Calculated properties

orthorhombic InPdSr (space group Pnma, no. 62), (100) face, Sr termination above In by r²SCAN → electron work function 2.4 eV
Ca2Ge0.125Si0.875O4 (space group Pnma, no. 62), configurationally random alloy by r²SCAN → energy of mixing 0.7 meV per atom, interaction parameter Ω 0.045 eV per shared site, ρ 3.06 g/cc, unit-cell volume increase over the Vegard value 0.0 %
B2 GaCo, neutral gallium vacancy (V_{Ga}), in the gallium-rich limit by r²SCAN (remark: ends as Co on Ga's site beside a vacancy of Co) → unrelaxed defect formation energy 2.52 eV, ΔM_net 2.7 μB
triclinic Ta2Bi4O11 (space group P-1, no. 2), tantalum vacancy (V_{Ta}), Wyckoff position 2i (0.41, 0.2, 0.69) by r²SCAN with HSE06 band edges → number of unpaired electrons per defect of charge +3 0.00, number of unpaired electrons per defect of charge +2 1, number of unpaired electrons per defect of charge +1 0.00, number of unpaired electrons per defect of charge -1 2, number of unpaired electrons per defect of charge -5 0.00
FeSi4As4 (space group P1), N on As's site, site 1a at 0.76 0.66 0.57, in the growth that favours it most by r²SCAN with HSE06 band edges (remark: further charges may be stable) → formation energy (E_F = E_g/2) 2.51 eV
orthorhombic Ag3NaO2 (space group Ibam, no. 72), (010) face, a half-occupied layer of Ag termination above O by r²SCAN → outward displacement of the outermost Ag atoms relative to the slab centre -0.90 angstrom
monoclinic Ca5SrO6 (space group C2/m, no. 12), (131) face, Ca5SrO6 termination above Ca5SrO6, from the bulk band edges by HSE06 → EA -0.3 eV
triclinic Al3GaO6 (space group P-1, no. 2), aluminum vacancy (V_{Al}), Wyckoff position 2i (0.32, 0.08, 0.68) by r²SCAN with HSE06 band edges → ZPL position for electron capture by a center of charge -2 2.84 eV, relaxation energy for electron capture in charge state -2 1.24 eV, avg. phonon energy (e⁻ capture at q = -2) 73 meV, lower bound on the electron–phonon coupling strength (Huang–Rhys S) for electron capture at defect charge -2 17.1, classical barrier for nonradiative electron capture in the -2 charge state 0.51 eV, peak emission energy E_em for electron capture at charge -2 (if radiative) 1.59 eV
monoclinic Sc6Se2S (space group P21/c, no. 14), (001) face, a half-occupied layer of Se termination above Sc by r²SCAN → average surface energy of the two slab faces 1.13 J m-2, mean direction-averaged surface stress (tensile positive) 0.6 N/m
(Gd0.25Bi0.75)2Sn2O7 (space group Fd-3m, no. 227), configurationally random alloy by HSE06 (remark: The cell didn't keep the structure that is given, since the atoms of one kind of site moved 0.29 Å together, so its values are those of a distorted form) → calculated band-gap energy 4.3 eV
rhombohedral W2Ba3O9 (space group R-3c, no. 167), (11-20) face, Ba3O2 termination above O, from the bulk band edges by HSE06 → EA 0.2 eV
hexagonal Mn5Ge3 (space group P63/mcm, no. 193), (10-10) face, Ge termination above Mn by r²SCAN → mean tensile surface stress (τ_11 + τ_22)/2 0.8 N/m